crystal; space group; system; functional; remark; result; expt.
α-quartz SiO2; P3221; -; EV93; -; calculated band gap 6.37 eV; band gap = 8.9 eV (hexagonal, direct)
CsKAuAs (cesium potassium gold arsenide); P2_1/m; under 2 GPa; RS-DDH; -; calculated band gap 1.61 eV; -
KSrRhF6 (potassium strontium rhodium fluoride); P312; +1.5% equibiaxial strain in (11-20); r²SCAN+D3(BJ)-ATM; without LO-TO splitting; highest optical phonon frequency at Γ 528 cm^-1; -
Cu6Zn2N (copper zinc nitride); P4/mmm; -; HSE06; -; average volume per atom 12.3 Å³/atom; -